Relaxed structures from a DFT study of interstitial He at the 90° Shockley partial in Ge (Fd-3m)

They can include metastable forms and reference structures, such as a clean host or a free molecule. Learned potentials proposed many of the starting structures, and made any amorphous part.

The defect in the dipole's cell (Ge576He), relaxed in r2SCAN:
577
Lattice="19.6666 -19.7399 -0.006 21.9507 19.7399 -0.0039 0 0 16.0607" pbc="T T T"
Ge 17.19 -13.554 0.048
Ge 24.106 -13.559 0.039
Ge 19.501 -12.733 0.037
Ge 26.373 -12.691 0.027
Ge 12.461 -10.27 0.034
Ge 14.8 -9.44 -0.002
Ge 32.086 6.077 0.037
Ge 34.42 6.968 0.048
Ge 27.414 9.459 -0.003
Ge 29.753 10.294 0.032
Ge 15.836 12.7 0.032
Ge 22.71 12.747 0.039
Ge 18.102 13.571 0.042
Ge 25.022 13.569 0.049
Ge 21.938 -16.855 0.101
Ge 17.299 -16.015 0.091
Ge 7.798 -6.942 0.056
Ge 10.13 -6.038 0.05
Ge 10.118 -3.515 0.072
Ge 33.17 -3.018 0.112
Ge 5.273 -2.868 0.116
Ge 36.945 2.883 0.103
Ge 9.04 3.028 0.116
Ge 32.118 3.568 0.051
Ge 4.54 3.728 0.101
Ge 18 16.024 0.099
Ge 24.917 16.03 0.095
Ge 20.27 16.867 0.104
Ge 39.625 -0.411 0.195
Ge 2.583 0.424 0.204
Ge 4.938 -0.408 0.27
Ge 37.27 0.422 0.262
Ge 9.485 0.65 0.549
Ge 32.696 -0.649 0.554
Ge 30.297 -0.733 1.489
Ge 11.861 0.667 1.491
Ge 16.446 -0.413 1.762
Ge 23.397 -0.404 1.822
Ge 18.807 0.415 1.824
Ge 25.758 0.423 1.763
Ge 29.776 -10.227 1.934
Ge 32.088 -7.093 1.93
Ge 25.222 -6.996 1.938
Ge 20.666 -6.159 1.94
Ge 27.521 -6.198 1.914
Ge 27.566 -3.763 1.873
Ge 20.775 -3.698 1.898
Ge 13.729 -3.626 1.898
Ge 29.884 -3.099 1.857
Ge 16.132 -2.861 1.891
Ge 23.107 -2.856 1.886
He 31.116 1.681 1.929
Ge 19.1 2.868 1.887
Ge 26.081 2.872 1.889
Ge 12.307 3.048 1.863
Ge 28.487 3.636 1.895
Ge 21.433 3.71 1.897
Ge 14.62 3.754 1.876
Ge 14.679 6.193 1.917
Ge 21.543 6.173 1.94
Ge 16.979 6.999 1.94
Ge 10.121 7.099 1.935
Ge 12.433 10.233 1.94
Ge 22.957 -12.733 2.04
Ge 15.978 -10.261 2.011
Ge 22.916 -10.278 1.993
Ge 11.29 -9.417 2.044
Ge 18.306 -9.448 1.996
Ge 25.206 -9.439 1.98
Ge 18.337 -6.984 1.951
Ge 11.304 -6.907 2.045
Ge 34.358 -6.247 2.04
Ge 13.663 -6.111 1.959
Ge 28.549 6.122 1.956
Ge 7.851 6.256 2.047
Ge 30.909 6.926 2.04
Ge 23.874 6.999 1.951
Ge 17 9.444 1.983
Ge 30.921 9.435 2.041
Ge 23.907 9.464 1.995
Ge 19.29 10.287 1.995
Ge 26.237 10.282 2.009
Ge 19.251 12.743 2.043
Ge 18.483 -16.846 2.11
Ge 20.773 -16.017 2.1
Ge 13.683 -13.565 2.067
Ge 20.664 -13.561 2.052
Ge 16.007 -12.732 2.051
Ge 6.586 -6.143 2.069
Ge 34.297 -3.816 2.105
Ge 6.505 -3.668 2.11
Ge 36.518 -2.883 2.111
Ge 8.824 -2.767 2.12
Ge 33.436 2.828 2.111
Ge 5.688 2.896 2.12
Ge 35.744 3.705 2.103
Ge 7.91 3.824 2.111
Ge 26.211 12.755 2.05
Ge 21.544 13.573 2.053
Ge 21.435 16.03 2.103
Ge 23.726 16.859 2.111
Ge 1.469 -0.417 2.205
Ge 40.738 0.43 2.197
Ge 36.153 -0.43 2.29
Ge 6.048 0.444 2.301
Ge 8.429 -0.324 2.486
Ge 33.781 0.36 2.467
Ge 12.928 -0.31 3.574
Ge 29.245 0.289 3.577
Ge 15.326 0.426 3.745
Ge 19.925 -0.417 3.838
Ge 26.857 -0.427 3.753
Ge 22.278 0.429 3.837
Ge 28.629 -9.446 3.945
Ge 28.63 -7.028 3.927
Ge 30.948 -6.331 3.928
Ge 24.113 -6.15 3.941
Ge 30.951 -3.931 3.898
Ge 17.282 -3.696 3.905
Ge 24.213 -3.692 3.899
Ge 19.642 -2.872 3.901
Ge 26.529 -2.871 3.876
Ge 12.558 -2.759 3.897
Ge 29.635 2.761 3.914
Ge 15.67 2.872 3.875
Ge 22.566 2.883 3.9
Ge 17.989 3.698 3.898
Ge 24.927 3.708 3.901
Ge 11.258 3.932 3.896
Ge 18.092 6.157 3.942
Ge 11.263 6.333 3.931
Ge 13.578 7.034 3.93
Ge 13.58 9.453 3.949
Ge 26.373 -12.691 4.043
Ge 19.465 -10.273 4.009
Ge 26.339 -10.257 3.992
Ge 14.797 -9.443 4.014
Ge 21.775 -9.446 3.996
Ge 14.826 -6.96 3.971
Ge 21.804 -6.987 3.954
Ge 17.179 -6.162 3.954
Ge 25.031 6.175 3.952
Ge 20.402 6.997 3.953
Ge 27.385 6.974 3.966
Ge 20.433 9.457 3.997
Ge 27.414 9.459 4.012
Ge 15.869 10.266 3.996
Ge 22.744 10.285 4.008
Ge 29.753 10.294 4.047
Ge 15.836 12.7 4.048
Ge 21.938 -16.855 4.117
Ge 17.299 -16.015 4.112
Ge 17.189 -13.554 4.065
Ge 24.106 -13.559 4.055
Ge 19.501 -12.734 4.053
Ge 12.458 -10.276 4.05
Ge 7.798 -6.942 4.071
Ge 10.13 -6.038 4.066
Ge 10.118 -3.516 4.088
Ge 33.164 -3.007 4.118
Ge 5.273 -2.868 4.131
Ge 36.946 2.883 4.13
Ge 9.04 3.029 4.131
Ge 32.096 3.537 4.083
Ge 4.54 3.729 4.117
Ge 32.081 6.056 4.062
Ge 34.413 6.961 4.066
Ge 22.71 12.747 4.054
Ge 18.102 13.571 4.057
Ge 25.021 13.569 4.064
Ge 18 16.025 4.114
Ge 24.917 16.03 4.11
Ge 20.27 16.867 4.119
Ge 39.622 -0.411 4.21
Ge 2.583 0.424 4.219
Ge 4.938 -0.408 4.285
Ge 37.266 0.421 4.275
Ge 32.716 -0.624 4.547
Ge 9.486 0.651 4.565
Ge 30.338 -0.661 5.504
Ge 11.861 0.667 5.507
Ge 16.446 -0.413 5.777
Ge 23.391 -0.405 5.841
Ge 18.806 0.415 5.84
Ge 25.748 0.422 5.783
Ge 29.776 -10.226 5.95
Ge 32.089 -7.094 5.947
Ge 27.529 -6.186 5.931
Ge 20.773 -3.699 5.914
Ge 27.587 -3.747 5.89
Ge 13.729 -3.627 5.913
Ge 29.901 -3.043 5.878
Ge 16.132 -2.862 5.906
Ge 23.105 -2.858 5.903
Ge 19.099 2.867 5.902
Ge 26.068 2.872 5.906
Ge 12.307 3.048 5.878
Ge 28.47 3.64 5.919
Ge 21.432 3.71 5.912
Ge 14.62 3.754 5.891
Ge 14.68 6.193 5.933
Ge 15.973 -10.268 6.026
Ge 22.919 -10.275 6.009
Ge 18.302 -9.452 6.011
Ge 25.209 -9.434 5.995
Ge 18.335 -6.987 5.967
Ge 25.228 -6.989 5.954
Ge 20.664 -6.161 5.956
Ge 13.663 -6.112 5.974
Ge 28.545 6.126 5.971
Ge 21.543 6.173 5.955
Ge 16.98 6.999 5.955
Ge 23.874 6.999 5.965
Ge 10.121 7.1 5.951
Ge 17 9.444 5.998
Ge 23.907 9.464 6.01
Ge 12.434 10.232 5.956
Ge 19.29 10.287 6.01
Ge 26.236 10.282 6.024
Ge 18.486 -16.846 6.127
Ge 20.776 -16.016 6.117
Ge 13.674 -13.582 6.082
Ge 20.665 -13.56 6.067
Ge 15.999 -12.741 6.066
Ge 22.958 -12.731 6.056
Ge 11.289 -9.419 6.059
Ge 11.303 -6.909 6.061
Ge 34.357 -6.242 6.053
Ge 6.586 -6.143 6.084
Ge 34.293 -3.808 6.115
Ge 6.505 -3.668 6.125
Ge 36.517 -2.882 6.126
Ge 8.824 -2.767 6.135
Ge 33.386 2.783 6.127
Ge 5.688 2.896 6.135
Ge 35.705 3.683 6.118
Ge 7.91 3.824 6.127
Ge 7.851 6.256 6.062
Ge 30.905 6.925 6.055
Ge 30.919 9.435 6.056
Ge 19.251 12.743 6.058
Ge 26.211 12.756 6.065
Ge 21.544 13.573 6.068
Ge 21.435 16.03 6.118
Ge 23.726 16.859 6.126
Ge 1.468 -0.417 6.22
Ge 40.737 0.43 6.211
Ge 36.156 -0.429 6.308
Ge 6.048 0.445 6.316
Ge 8.428 -0.324 6.502
Ge 33.774 0.338 6.491
Ge 12.927 -0.31 7.589
Ge 29.278 0.319 7.587
Ge 26.878 -0.416 7.76
Ge 15.326 0.426 7.76
Ge 28.631 -7.027 7.942
Ge 30.947 -6.326 7.942
Ge 30.951 -3.924 7.909
Ge 17.281 -3.697 7.92
Ge 24.218 -3.687 7.913
Ge 19.64 -2.872 7.917
Ge 26.537 -2.862 7.889
Ge 12.558 -2.76 7.912
Ge 19.923 -0.418 7.855
Ge 22.275 0.429 7.855
Ge 29.65 2.77 7.911
Ge 15.67 2.871 7.889
Ge 22.563 2.883 7.917
Ge 17.988 3.698 7.913
Ge 24.922 3.709 7.92
Ge 11.258 3.932 7.911
Ge 11.263 6.333 7.946
Ge 13.579 7.034 7.945
Ge 19.465 -10.273 8.024
Ge 26.34 -10.256 8.007
Ge 14.795 -9.446 8.029
Ge 21.776 -9.445 8.011
Ge 28.63 -9.445 7.96
Ge 14.825 -6.962 7.986
Ge 21.806 -6.985 7.968
Ge 17.178 -6.163 7.969
Ge 24.116 -6.146 7.956
Ge 18.092 6.157 7.957
Ge 25.029 6.175 7.968
Ge 20.402 6.997 7.968
Ge 27.383 6.975 7.983
Ge 13.58 9.452 7.965
Ge 20.433 9.458 8.012
Ge 27.413 9.46 8.027
Ge 15.869 10.268 8.01
Ge 22.744 10.285 8.023
Ge 21.94 -16.854 8.132
Ge 17.292 -16.017 8.124
Ge 17.188 -13.556 8.08
Ge 24.107 -13.558 8.07
Ge 19.5 -12.735 8.068
Ge 26.373 -12.689 8.058
Ge 12.456 -10.279 8.065
Ge 7.798 -6.942 8.086
Ge 10.13 -6.038 8.081
Ge 10.118 -3.516 8.103
Ge 33.167 -3.015 8.139
Ge 5.273 -2.867 8.146
Ge 36.936 2.881 8.139
Ge 9.04 3.029 8.146
Ge 32.09 3.53 8.095
Ge 4.542 3.729 8.132
Ge 32.078 6.053 8.075
Ge 34.41 6.956 8.08
Ge 29.753 10.294 8.062
Ge 15.835 12.702 8.061
Ge 22.709 12.748 8.069
Ge 18.102 13.571 8.072
Ge 25.021 13.569 8.079
Ge 17.999 16.024 8.128
Ge 24.917 16.031 8.125
Ge 20.269 16.867 8.134
Ge 39.623 -0.411 8.225
Ge 2.582 0.424 8.234
Ge 4.938 -0.407 8.3
Ge 37.268 0.421 8.292
Ge 32.72 -0.637 8.572
Ge 9.485 0.651 8.58
Ge 30.345 -0.658 9.519
Ge 11.861 0.667 9.522
Ge 16.445 -0.413 9.793
Ge 25.759 0.424 9.793
Ge 27.53 -6.184 9.945
Ge 20.775 -3.699 9.928
Ge 27.588 -3.744 9.904
Ge 13.728 -3.627 9.928
Ge 29.901 -3.039 9.89
Ge 16.131 -2.862 9.921
Ge 23.108 -2.856 9.917
Ge 23.398 -0.404 9.854
Ge 18.805 0.415 9.856
Ge 19.098 2.868 9.918
Ge 26.075 2.873 9.919
Ge 12.308 3.048 9.893
Ge 28.479 3.639 9.925
Ge 21.43 3.711 9.929
Ge 14.621 3.754 9.906
Ge 14.68 6.192 9.947
Ge 15.973 -10.269 10.041
Ge 22.919 -10.275 10.024
Ge 29.777 -10.226 9.965
Ge 18.302 -9.452 10.026
Ge 25.21 -9.433 10.01
Ge 32.088 -7.092 9.96
Ge 18.335 -6.987 9.982
Ge 25.229 -6.988 9.969
Ge 20.665 -6.161 9.971
Ge 13.662 -6.112 9.989
Ge 28.546 6.125 9.985
Ge 21.542 6.173 9.971
Ge 16.98 6.999 9.97
Ge 23.873 6.999 9.981
Ge 10.122 7.1 9.966
Ge 17 9.445 10.012
Ge 23.906 9.465 10.026
Ge 12.434 10.234 9.97
Ge 19.29 10.288 10.025
Ge 26.236 10.283 10.039
Ge 18.484 -16.846 10.139
Ge 20.774 -16.017 10.13
Ge 13.672 -13.583 10.097
Ge 20.665 -13.56 10.082
Ge 15.998 -12.742 10.081
Ge 22.958 -12.73 10.071
Ge 11.289 -9.419 10.074
Ge 11.303 -6.909 10.076
Ge 34.358 -6.244 10.07
Ge 6.585 -6.142 10.099
Ge 34.297 -3.812 10.134
Ge 6.505 -3.667 10.14
Ge 36.519 -2.883 10.142
Ge 33.384 2.78 10.142
Ge 35.703 3.682 10.132
Ge 7.911 3.825 10.142
Ge 7.851 6.256 10.077
Ge 30.905 6.924 10.07
Ge 30.92 9.434 10.071
Ge 19.251 12.744 10.073
Ge 26.211 12.756 10.08
Ge 21.544 13.573 10.083
Ge 21.434 16.03 10.133
Ge 23.726 16.859 10.142
Ge 8.824 -2.766 10.15
Ge 1.468 -0.417 10.235
Ge 40.737 0.43 10.227
Ge 5.689 2.896 10.15
Ge 36.158 -0.431 10.325
Ge 6.048 0.445 10.331
Ge 8.429 -0.324 10.517
Ge 33.777 0.337 10.509
Ge 12.927 -0.31 11.604
Ge 29.28 0.32 11.603
Ge 26.88 -0.415 11.775
Ge 15.325 0.426 11.775
Ge 30.95 -3.922 11.922
Ge 17.281 -3.696 11.935
Ge 24.22 -3.686 11.928
Ge 19.641 -2.872 11.932
Ge 26.538 -2.861 11.904
Ge 12.558 -2.759 11.927
Ge 19.926 -0.417 11.868
Ge 22.279 0.429 11.868
Ge 29.651 2.771 11.922
Ge 15.67 2.871 11.905
Ge 22.564 2.884 11.931
Ge 17.988 3.698 11.929
Ge 24.925 3.709 11.932
Ge 11.258 3.932 11.926
Ge 19.465 -10.272 12.038
Ge 26.34 -10.255 12.022
Ge 14.796 -9.445 12.044
Ge 21.776 -9.445 12.026
Ge 28.63 -9.444 11.974
Ge 14.825 -6.961 12.001
Ge 21.806 -6.984 11.983
Ge 28.631 -7.026 11.956
Ge 30.947 -6.324 11.955
Ge 17.179 -6.163 11.984
Ge 24.116 -6.146 11.971
Ge 18.092 6.157 11.973
Ge 25.029 6.176 11.983
Ge 11.263 6.333 11.961
Ge 13.579 7.033 11.959
Ge 20.402 6.997 11.984
Ge 27.383 6.977 11.997
Ge 13.581 9.451 11.978
Ge 20.433 9.458 12.027
Ge 27.413 9.461 12.041
Ge 15.87 10.266 12.025
Ge 22.744 10.285 12.039
Ge 21.939 -16.854 12.146
Ge 17.294 -16.017 12.138
Ge 17.189 -13.556 12.094
Ge 24.107 -13.558 12.085
Ge 19.5 -12.734 12.083
Ge 26.373 -12.689 12.073
Ge 12.457 -10.278 12.08
Ge 7.798 -6.94 12.101
Ge 10.13 -6.038 12.095
Ge 10.118 -3.515 12.118
Ge 32.092 3.53 12.109
Ge 4.542 3.729 12.146
Ge 32.079 6.054 12.09
Ge 34.411 6.958 12.095
Ge 29.752 10.297 12.075
Ge 15.836 12.7 12.077
Ge 22.709 12.747 12.084
Ge 18.102 13.571 12.087
Ge 25.021 13.569 12.094
Ge 17.999 16.024 12.145
Ge 24.917 16.03 12.14
Ge 33.168 -3.016 12.155
Ge 5.273 -2.868 12.161
Ge 39.623 -0.411 12.242
Ge 2.583 0.424 12.249
Ge 36.939 2.881 12.152
Ge 9.04 3.029 12.161
Ge 20.269 16.867 12.15
Ge 4.938 -0.408 12.315
Ge 37.267 0.42 12.311
Ge 32.722 -0.637 12.59
Ge 9.485 0.651 12.595
Ge 30.346 -0.658 13.537
Ge 11.861 0.667 13.537
Ge 16.446 -0.413 13.807
Ge 25.76 0.424 13.808
Ge 20.775 -3.698 13.943
Ge 27.588 -3.745 13.92
Ge 13.729 -3.626 13.943
Ge 29.901 -3.04 13.906
Ge 16.132 -2.861 13.936
Ge 23.107 -2.856 13.931
Ge 23.399 -0.404 13.869
Ge 18.806 0.416 13.87
Ge 19.099 2.868 13.933
Ge 26.074 2.874 13.933
Ge 12.307 3.048 13.908
Ge 28.475 3.645 13.93
Ge 21.433 3.711 13.944
Ge 14.62 3.754 13.921
Ge 22.919 -10.275 14.038
Ge 29.776 -10.227 13.979
Ge 18.303 -9.451 14.041
Ge 25.21 -9.433 14.025
Ge 32.09 -7.097 13.971
Ge 18.336 -6.986 13.997
Ge 25.229 -6.988 13.983
Ge 20.665 -6.16 13.986
Ge 27.529 -6.185 13.96
Ge 13.663 -6.111 14.004
Ge 28.547 6.13 13.999
Ge 14.68 6.193 13.963
Ge 21.543 6.173 13.986
Ge 16.979 6.999 13.986
Ge 23.874 6.999 13.997
Ge 10.121 7.099 13.98
Ge 17 9.444 14.028
Ge 23.907 9.464 14.041
Ge 12.435 10.23 13.983
Ge 19.29 10.287 14.04
Ge 20.776 -16.016 14.144
Ge 13.675 -13.581 14.111
Ge 20.666 -13.56 14.097
Ge 16 -12.741 14.095
Ge 22.958 -12.73 14.086
Ge 15.974 -10.268 14.056
Ge 11.29 -9.416 14.088
Ge 11.304 -6.907 14.09
Ge 34.358 -6.246 14.084
Ge 6.586 -6.143 14.115
Ge 35.71 3.683 14.144
Ge 7.851 6.255 14.092
Ge 30.905 6.933 14.08
Ge 30.919 9.44 14.083
Ge 26.237 10.282 14.055
Ge 19.251 12.743 14.088
Ge 26.211 12.756 14.096
Ge 21.544 13.573 14.099
Ge 21.435 16.03 14.149
Ge 18.486 -16.846 14.153
Ge 34.296 -3.814 14.151
Ge 6.505 -3.668 14.155
Ge 36.518 -2.881 14.158
Ge 8.824 -2.767 14.165
Ge 40.739 0.43 14.242
Ge 33.392 2.782 14.153
Ge 5.688 2.896 14.165
Ge 7.91 3.824 14.157
Ge 23.726 16.859 14.157
Ge 1.47 -0.417 14.25
Ge 36.152 -0.429 14.344
Ge 6.048 0.444 14.347
Ge 8.428 -0.324 14.532
Ge 33.767 0.334 14.536
Ge 12.928 -0.31 15.619
Ge 29.284 0.325 15.621
Ge 26.882 -0.412 15.791
Ge 15.326 0.426 15.79
Ge 30.956 -3.937 15.93
Ge 17.282 -3.695 15.95
Ge 24.218 -3.687 15.942
Ge 19.642 -2.871 15.947
Ge 26.536 -2.86 15.917
Ge 12.558 -2.759 15.943
Ge 19.926 -0.417 15.883
Ge 22.279 0.429 15.882
Ge 29.658 2.791 15.92
Ge 15.67 2.872 15.92
Ge 22.566 2.884 15.947
Ge 17.988 3.698 15.944
Ge 24.928 3.708 15.95
Ge 11.258 3.932 15.941
Ge 26.339 -10.257 16.037
Ge 21.776 -9.445 16.041
Ge 28.629 -9.447 15.989
Ge 14.827 -6.958 16.016
Ge 21.806 -6.984 15.998
Ge 28.63 -7.029 15.971
Ge 30.948 -6.336 15.966
Ge 17.181 -6.161 15.999
Ge 24.116 -6.146 15.986
Ge 18.092 6.157 15.988
Ge 25.031 6.174 15.999
Ge 11.263 6.333 15.976
Ge 13.578 7.034 15.975
Ge 20.403 6.997 15.999
Ge 27.385 6.974 16.015
Ge 13.58 9.453 15.994
Ge 20.433 9.457 16.042
Ge 15.869 10.266 16.041
Ge 19.465 -10.272 16.053
Ge 22.745 10.285 16.054
